Simulation summary

- As substituting for Si at the Σ19 (331)[1-10] symmetric tilt grain boundary in diamond-cubic Si, substituting for Si 1.2 Å from the boundary plane, charge 0, one solute atom per 0.97 nm²: DFT (r2SCAN) (remark: not checked against measurements; a carrier is delocalized, so it depends on the cell's size) segregation energy from a substitutional site in bulk Si (negative if bound) -0.14 eV